rev-vdW-DF2 predicts that the band of the symmetric C-H stretch of CH3 bonded to N (4 modes per cell) at the reacting site after the step O-SiMe3* + SiH(NMe2)3 → O-SiH(NMe2)2* + SiMe3(NMe2) (earlier: SiMe3(NMe2) binds at O-H and loses NMe2 as HNMe2) on α-cristobalite SiO<sub>2</sub>(101) with a single-silanol density of 4.9 nm⁻² (slab model with a cell area of 1.6 nm²) (remark: the product may have lower forms) has a mean internuclear distance r of the bonds taking part in the stretch of 1.107 Å.